Computed values

According to HSE, a neutral Ga-on-Al antisite in InGa2Al2N5 (space group Imm2) (30-atom cell, from the pure elements) has a formation enthalpy of 1.9 eV.
According to GGA-PBEsol, a (100) slab of LaMnRuP2 (space group I-4m2) (thickness t = 4.0 Å) has a computed electronic band gap of 0.0 eV.
According to SevenNet-l3i5+D3(BJ) (machine-learned potential), HfZr3S8 (space group R-3m) has a bulk elastic modulus of 43 GPa.
At the r²SCAN+rVV10 level, 2H-tungsten disulfide (space group P6_3/mmc) shows a C44 of 16.05 GPa and a Poisson's ratio (Voigt–Reuss–Hill average) of 0.211.
According to GGA-PBEsol, Sc2Mo2B3 (space group P-1) has an average DOS within approximately ±0.4 eV of the Fermi level of 0.493 states/eV per atom.
According to DD-r²SCANH, a neutral native Se interstitial in ZrSe2Br2 (space group P-1) (periodic cell with 30 atoms) has a computed max. energy gap near E_F of 2.312 eV and a computed ε(lowest unoccupied) − ε(highest occupied) of 2.312 eV.
According to SevenNet-l3i5 (machine-learned potential), CaNiSi2 (space group Cmcm) has a softest optical mode frequency at q = 0 (negative if unstable) of 88.12 1/cm.
According to HSEsol, the (100) surface of MgCdZn2O4 (space group I-4m2) (6.6 Å film) has a computed electronic band gap of 2.0 eV.